Simulation summary

compound	space group	system	method	remark	result
amorphous La<sub>2</sub>Si<sub>2</sub>O<sub>7</sub> with one added Ca atom	-	lowest-energy site per supercell, averaged over supercells	DD-PBE0 on r2SCAN geometries	not checked against measurements; a learned potential made the glass; a charge between them is left out, as it didn't stay on the guest	transition level above valence band (+2/0) 5.53 eV
cubic Y2O3	Ia-3	interstitial H, net spin 0 μB at charge +1 and 1 μB at charge 0	DD-r2SCAN	one charge is never the lowest (negative U)	transition level above valence band (+1/0) 5.82 eV; transition level below conduction band (+1/0) 0.99 eV
rock-salt lead(II) selenide	Fm-3m	interstitial F atom	r2SCAN+rVV10 with HSE06 band edges + a hydrogenic model with r2SCAN's band mass	a lower state may be missing; spin-orbit coupling matters here, and is left out; this method missed its lab check	transition level above valence band (0/-1) 0.00 eV; transition level below conduction band (0/-1) 0.72 eV
IGZO (InGaZnO<sub>4</sub>)	P2/m	interstitial H atom adjacent to a vacancy on the In sublattice, with an ordered cation distribution, In sublattice site surrounded by 6 O at 2.19 Å on average, net spin moment 1 μB when the charge is +1 and 0 μB when it is 0	HSE	one charge is never the lowest (negative U)	transition level above valence band (+1/0) 1.45 eV; transition level below conduction band (+1/0) 1.57 eV
alpha-quartz silicon dioxide	P3<sub>2</sub>21	interstitial H atom adjacent to a Zr dopant on a Si site, most stable geometry for each charge state	DD-r2SCAN	not checked against measurements	transition level above valence band (+1/-1) 6.66 eV; pressure coefficient of the transition level's height above the valence band (+1/-1) 41 meV/GPa; pressure coefficient of the transition level's depth below the conduction band (+1/-1) 88 meV/GPa
Fe substituting for Mo adjacent to V_Te in free-standing monolayer 2H-MoTe<sub>2</sub>	-	-	r2SCAN+rVV10	such values missed their lab check	transition level above valence band (+1/0) 0.03 eV; transition level below conduction band (+1/0) 1.14 eV; transition level relative to the vacuum level (+1/0) -5.04 eV; transition level above valence band (0/-1) 0.71 eV; transition level below conduction band (0/-1) 0.46 eV; transition level relative to the vacuum level (0/-1) -4.36 eV
gallium(III) nitride (GaN)	-	vacancy on the Ga sublattice adjacent to a Cd dopant on a Ga site, net spin moment: 2 μB for charge +2, 1 μB for charge +1	r²SCAN	the same atoms are lower as another defect; one charge would lose its carrier to a band; this method missed its lab check	transition level above valence band (+2/+1) -0.03 eV; transition level below conduction band (+2/+1) 2.39 eV
4H-SiC	P63mc	S on C's site next to interstitial F, in its lowest form at each charge	r²SCAN	one charge would lose its carrier to a band; not checked against measurements	transition level above valence band (0/-1) 2.63 eV; pressure coefficient of the transition level's height above the valence band (0/-1) 4 meV/GPa; pressure coefficient of the transition level's depth below the conduction band (0/-1) -2 meV/GPa
wurtzite AlN	P63mc	Be on Al's site next to Ca on Al's site, in its lowest form at each charge	DD-r2SCAN	the pair may not be bound; its two charges lie on unlike sites or axes; not checked against measurements	transition level above valence band (-1/-2) 2.64 eV; pressure coefficient of the transition level's height above the valence band (-1/-2) 9 meV/GPa; pressure coefficient of the transition level's depth below the conduction band (-1/-2) 35 meV/GPa
3R-molybdenum disulphide	-	Sc dopant on a Mo site	DD-RSH-CAM	less sure for a partly filled d or f shell; this method missed its lab check	transition level above valence band (-1/-2) 0.72 eV; transition level below conduction band (-1/-2) 0.61 eV
cubic boron phosphide	-	Rh dopant on a B site	DD-RSH-CAM	less sure for a partly filled d or f shell; a charge may not be stable; not converged with the cell's size	transition level above valence band (+2/+1) 0.28 eV; transition level below conduction band (+2/+1) 1.68 eV
β-silicon nitride	-	Ce dopant on a Si site	r2SCAN with HSE06 band edges	less sure for a partly filled d or f shell; the host's gap may be too narrow; not checked against measurements	transition level above valence band (-1/-2) 5.08 eV; transition level below conduction band (-1/-2) 0.69 eV
CuAu-I ordered InGaAs2	P-4m2	In on As's site, an ordered alloy, in its lowest form at each charge	r²SCAN	the spin is unsure; one charge would lose its carrier to a band; not checked against measurements	transition level above valence band (+2/+1) -0.13 eV; pressure coefficient of the transition level's height above the valence band (+2/+1) -26 meV/GPa; pressure coefficient of the transition level's depth below the conduction band (+2/+1) 122 meV/GPa
beta-gallium(III) oxide	-	interstitial H atom adjacent to a C dopant on an O site, O sublattice position coordinated by 3 Ga atoms, mean separation 1.91 Å, total spin magnetization 0 μB (charge state +1), 1 μB (charge state 0), metastable state of the +1 defect	DD-r2SCAN	one charge is never the lowest (negative U)	transition level above valence band (+1/0) 3.22 eV; transition level below conduction band (+1/0) 2.32 eV
HfO2	Pca21	Al on Hf's site next to Ta on Hf's site, in its lowest form at each charge	DD-r2SCAN	not checked against measurements	transition level above valence band (+1/0) 1.33 eV; pressure coefficient of the transition level's height above the valence band (+1/0) -3 meV/GPa; pressure coefficient of the transition level's depth below the conduction band (+1/0) 15 meV/GPa
excess Au atom dissolved in fluorosilicate glass (SiOF) at 7% F	-	lowest-energy site per supercell, averaged over supercells	r²SCAN	not checked against measurements; the glass is a bond-switching model	transition level above valence band (+1/0) 3.24 eV; transition level above valence band (0/-1) 4.01 eV